{"compound": "double perovskite strontium aluminum niobate", "method": "r2SCAN", "negative of the energy of reaction with solid silicon [eV per Si atom]": 1.16, "first-stage gravimetric Si uptake capacity [%]": 13.3}
{"compound": "Cu2MgTiO4", "space_group": "C2/m", "method": "r2SCAN", "mass per unit volume [g cm⁻³]": 4.83, "cohesive energy [eV/atom]": 5.39}
{"compound": "Er3Cu4Sn4", "space_group": "Immm", "method": "PBE", "mass per unit volume [g cm⁻³]": 9.03, "formation energy with respect to competing phases [meV per atom]": 6, "electronic DOS g(E_F) [per eV per atom]": 0.22}
{"compound": "MgP2H4", "space_group": "I-4m2", "method": "r2SCAN", "enthalpy of formation [eV/atom]": -0.21}
{"compound": "rock salt zirconium carbide", "observed": "formation enthalpy = -181.7 kJ/mol, or -0.9416 eV/atom (B1, 298 K)", "method": "r2SCAN", "enthalpy of formation [eV/atom]": -1.00}
{"compound": "Sc4Ni7Si6", "space_group": "Im-3m", "method": "PBE", "magnetization M [μB/atom]": 0.00}
{"compound": "La3Mn4O12", "space_group": "I4/mmm", "method": "r2SCAN", "enthalpy of formation [eV/atom]": -2.75}
{"compound": "HfMn6Be6", "space_group": "C2/m", "method": "r2SCAN", "atomic volume [A^3/atom]": 11.3}
{"compound": "CaThNi4", "space_group": "F-43m", "method": "PBEsol", "enthalpy of formation [eV/atom]": -0.32}
{"compound": "CaCr2As2", "space_group": "I4/mmm", "method": "r2SCAN", "enthalpy of formation [eV/atom]": -0.65}
{"compound": "Cs2AgSbCl6 double perovskite", "space_group": "Fm-3m", "method": "r2SCAN", "bulk modulus [GPa]": 29}
{"compound": "MnAlCrO4", "space_group": "Imma", "method": "r2SCAN+U", "mass per unit volume [g cm⁻³]": 4.56, "formation energy with respect to competing phases [meV per atom]": -1}
{"compound": "BaNi4S4", "space_group": "Cmmm", "method": "r2SCAN", "formation energy with respect to competing phases [meV per atom]": 58, "electronic DOS g(E_F) [per eV per atom]": 0.63}
{"compound": "BaCoO3", "space_group": "Pm-3m", "method": "r2SCAN+U", "enthalpy of formation [eV/atom]": -1.78}
{"compound": "KLiBeF4", "space_group": "P6_3", "method": "r2SCAN", "mass per unit volume [g cm⁻³]": 2.32, "formation energy with respect to competing phases [meV per atom]": -1, "cohesive energy [eV/atom]": 4.72}
{"compound": "NaFeAs (sodium iron arsenide)", "space_group": "P4/nmm", "method": "PBEsol", "atomic volume [A^3/atom]": 17.2}